Calculated properties

Crystal & Symmetry & System & expt. & Method & Result \\
\hline
hexagonal Na3PtAu2In3 & P-62m, hexagonal & - & - & PBE & density 8.09 g/cm³; energy above competing phases -26 meV/atom; cohesive energy 2.81 eV/atom; states at Fermi level 0.27 per eV per atom \\
cubic Pt12ZnGa3 & Im-3m, cubic & - & - & PBEsol & density 18.49 g/cm³; states at Fermi level 0.74 per eV per atom \\
cubic La3S4 & I-43d, cubic & - & density 5.44 g/cm³ (x-ray), cohesive energy 971.2 kcal/mol, or 6.016 eV per atom & r²SCAN & density 5.39 g/cm³; cohesive energy 5.84 eV/atom; states at Fermi level 0.937 per eV per atom \\
tetragonal Rh5GaSn2 & I4/mcm, tetragonal & no spin & - & r²SCAN & density 10.96 g/cm³; cohesive energy 4.90 eV/atom; states at Fermi level 0.829 per eV per atom \\
ScZr2Sn & Cmcm & - & - & r²SCAN & density 6.42 g/cm³; energy above competing phases 62 meV/atom; cohesive energy 5.08 eV/atom; states at Fermi level 0.84 per eV per atom \\
LuPt2Au & P4/mmm & - & - & r²SCAN & density 18.37 g/cm³; energy above competing phases 1 meV/atom; cohesive energy 5.79 eV/atom; states at Fermi level 0.18 per eV per atom \\
cubic Mg2RhP & Fm-3m, cubic & - & - & r²SCAN & density 4.90 g/cm³; cohesive energy 3.34 eV/atom; states at Fermi level 0.343 per eV per atom \\
trigonal K3Ag2Au2Se2 & P-3m1, trigonal & - & - & r²SCAN & density 5.92 g/cm³; energy above competing phases 150 meV/atom; cohesive energy 2.87 eV/atom; states at Fermi level 0.06 per eV per atom \\
tetragonal Rb2KZrOF5 & I4mm, tetragonal & - & - & r²SCAN & density 3.57 g/cm³; energy above competing phases 31 meV/atom; cohesive energy 4.88 eV/atom \\
monoclinic Ho6BiSbO6 & Cm, monoclinic & - & - & r²SCAN & density 9.22 g/cm³; energy above competing phases 36 meV/atom \\
cubic RuIrBe2 & Fm-3m, cubic & - & - & PBE & density 11.89 g/cm³; energy above competing phases 31 meV/atom; cohesive energy 5.75 eV/atom; states at Fermi level 0.76 per eV per atom \\
tetragonal Zr2Cu2Zn & P4/mbm, tetragonal & - & - & r²SCAN & density 7.37 g/cm³; energy above competing phases 49 meV/atom; cohesive energy 4.32 eV/atom; states at Fermi level 0.83 per eV per atom \\
AgHoTe2 & P-421m & - & AgHoTe2 (tetragonal, AgGdTe2 type): density 7.6 g/cm³ (X-ray) & r2SCAN+rVV10 & density 7.58 g/cm³; energy above competing phases 0 meV/atom \\
Ba2SrTeO6 & R-3 & - & - & r2SCAN+rVV10 & density 6.19 g/cm³; energy above competing phases -58 meV/atom; cohesive energy 5.24 eV/atom \\
β-bismuth monoiodide & C2/m, monoclinic & - & - & r2SCAN+rVV10 & density 6.85 g/cm³; energy above competing phases 12 meV/atom; cohesive energy 2.30 eV/atom \\
orthorhombic Bi2TiO5 & Cmc2_1, orthorhombic & - & - & r²SCAN & density 7.30 g/cm³; energy above competing phases 13 meV/atom; cohesive energy 5.00 eV/atom \\
CaCl2 & P4/nmm & no spin & CaCl2 (Pnnm): density 2.15 g/cm³ (given as specific gravity), cohesive energy 1217.4 kJ/mol, or 4.2058 eV per atom (298 K, enthalpy of atomisation at 298.15 K) & r2SCAN+rVV10 & density 2.59 g/cm³; cohesive energy 4.32 eV/atom \\
Ge2BrCl3 & Pc & - & - & optB86b-vdW & density 3.31 g/cm³; energy above competing phases 10 meV/atom \\
eta-MgZn2 & P63/mmc & - & MgZn2 (η', distorted Ni2In (B8_2) type, P21/m): density 4.34 g/cm³ (density from lattice constants, precipitate in Al-Zn-Mg alloy, electron diffraction) & LDA & density 5.66 g/cm³; states at Fermi level 0.23 per eV per atom \\
tetragonal ScNi2Si2 & I4/mmm, tetragonal & - & - & PBE & density 5.18 g/cm³; energy above competing phases -36 meV/atom; cohesive energy 5.34 eV/atom; states at Fermi level 0.71 per eV per atom \\
GdThRu6B4 & Pmmm & - & - & r²SCAN & density 10.78 g/cm³; energy above competing phases 22 meV/atom; cohesive energy 6.55 eV/atom; states at Fermi level 0.65 per eV per atom \\
cubic KOs2O6 & Fm-3m, cubic & - & - & PBEsol & density 7.80 g/cm³; states at Fermi level 0.44 per eV per atom \\
monoclinic calcium amidoborane (CaB2N2H10) & C2, monoclinic & - & - & r2SCAN+rVV10 & density 1.38 g/cm³; energy above competing phases 37 meV/atom; cohesive energy 3.68 eV/atom \\
tetragonal IST (In3SbTe2) & I4/mmm, tetragonal & - & - & r2SCAN+rVV10 & density 6.93 g/cm³; energy above competing phases 51 meV/atom; cohesive energy 2.93 eV/atom; states at Fermi level 0.29 per eV per atom \\
rhombohedral RaSr2Ca & R-3m, rhombohedral & - & - & PBEsol & density 3.52 g/cm³; states at Fermi level 1.38 per eV per atom \\
tetragonal SrTl4 & I4/m, tetragonal & - & - & r²SCAN & density 9.85 g/cm³; energy above competing phases 33 meV/atom; cohesive energy 2.26 eV/atom; states at Fermi level 0.41 per eV per atom \\
TiRhPdGa & F-43m & - & - & r²SCAN & density 9.35 g/cm³; energy above competing phases 60 meV/atom; cohesive energy 5.02 eV/atom; states at Fermi level 0.79 per eV per atom \\
ε-Ti2N & P42/mnm & - & density 4.91 g/cm³ (X-ray density) & r²SCAN & density 4.95 g/cm³; energy above competing phases -52 meV/atom; cohesive energy 6.18 eV/atom; states at Fermi level 0.45 per eV per atom \\
monoclinic FeGeS & P2_1/c, monoclinic & - & - & r²SCAN & density 6.35 g/cm³; energy above competing phases 185 meV/atom; cohesive energy 4.01 eV/atom \\
ZnAl2 & P-3m1 & - & - & r²SCAN & density 4.27 g/cm³; energy above competing phases 18 meV/atom; cohesive energy 2.87 eV/atom; states at Fermi level 0.40 per eV per atom \\
orthorhombic CsBa2LaO4 & Cmmm, orthorhombic & - & - & r²SCAN & density 6.01 g/cm³; energy above competing phases 14 meV/atom; cohesive energy 5.27 eV/atom \\
monoclinic lithium nitridoferrate(II) (Li4FeN2) & C2/m, monoclinic & - & - & r²SCAN & density 2.57 g/cm³; cohesive energy 3.26 eV/atom \\